Computed values

Crystal  Case  Theory  Remark  Ga 2p chemical shift in binding energy, referenced to the average of all Ga sites in the defect-free film [eV]
amorphous 1:2:1 indium-gallium-zinc oxide  Ga atom (neighbours O at 1.83, 1.83, 1.87 and 1.90 Å; nearest metal Ga at 3.10 Å), defect-free quenched configuration #5  LAK ΔSCF on r²SCAN geometries  not checked against measurements; a learned potential made the glass  0.20